Within r²SCAN ΔSCF on r²SCAN+rVV10 geometries, a surface Ir atom (bonded to O and 9 Ir, and to Si of the adsorbate; 1.2 Å below the adsorbate-free surface's top heavy atom) beside intact adsorbed SiBr4 on Ir(111) with a quarter monolayer of O adsorbed at fcc hollows in a (2×2) pattern (adsorbed at a surface density of 0.98 × 10¹⁴ per cm²) (remark: its lab check passed, but had no case like this; at best metastable, as a reacted form is lower) is found to have an Ir 4f7/2 BE (vs. E_F, one-point calibration to experiment) of 60.61 eV, an Ir 4f7/2 core-level shift with respect to the substrate line of -0.20 eV, a ΔBE_initial(Ir 4f7/2) vs. substrate peak of -0.35 eV and a relaxation contribution to the Ir 4f7/2 chemical shift with respect to the substrate peak of 0.15 eV.